First-principles data

gaseous ZnH(NHtBu), name: (tert-butylamido)hydridozinc | CCSD(T)//ωB97X-D3(BJ) (remark: not checked against measurements) | ionization energy without geometry relaxation 8.13 eV | first adiabatic ionization energy 7.94 eV